DFT results

| Compound | Space group | Method | Result |
|---|---|---|---|
| trigonal MgSnN2 | P3m1 | MACE-MPA-0 (machine-learned potential) | C44 50.39 GPa; polycrystalline Poisson's ratio ν (Hill average) 0.301; polycrystalline longitudinal sound velocity 6.189 km s⁻¹; polycrystalline transverse sound velocity 3.302 km s⁻¹; Debye temperature derived from elastic moduli 450.4 K |
| CaMgNH | I41md | PET-OMAD-S+D3(BJ) (machine-learned potential) | isotropic shear modulus μ (Hill approximation) 56.53 GPa; Young's modulus (Voigt–Reuss–Hill average) 133.7 GPa; C11 195.3 GPa; C12 43.58 GPa; C13 30.17 GPa; C33 85.39 GPa |